Simulation summary

DFT (LDA) run on PdNi3 in #12, non-spin-polarized (remark: doubtful: the average over energy may be far from the value at the Fermi level itself, and can even change the other way) finished: density of states within about 0.2 eV of the Fermi level = 2.937 states/eV per atom
DFT (LDA) run on Mo3C2 in #63 finished: density of states within about 0.2 eV of the Fermi level = 0.417 states/eV per atom
rSCAN run on Hg2ZnS2Se in I4mm, on the lattice of Cd2ZnS2Se finished: density of states within about 0.2 eV of the Fermi level = 0.312 states/eV per atom
DFT (LDA) run on Hf5Mn4Co in #123 finished: density of states within about 0.2 eV of the Fermi level = 1.090 states/eV per atom, spin polarisation near the Fermi level = -32.57 %, largest spin moment on one atom = 0.776 μB
SCAN+rVV10 run on V8Au in I4/mmm, +2% uniaxial strain along [001] finished: density of states within about 0.2 eV of the Fermi level = 0.958 states/eV per atom
r²SCAN+rVV10 run on LaCoAl6 in #123 finished: density of states within about 0.2 eV of the Fermi level = 0.394 states/eV per atom
r²SCAN+D3(BJ) run on Hf3S3Se2Te in #8, at the lattice parameters of Mo3S3Se2Te finished: density of states within about 0.2 eV of the Fermi level = 0.365 states/eV per atom
DFT-PBEsol run on BaMoF6 in R-3, +1.12% shear strain between [11-20] and [0001] (remark: doubtful: the average over energy may be far from the value at the Fermi level itself, and can even change the other way) finished: density of states within about 0.2 eV of the Fermi level = 0.982 states/eV per atom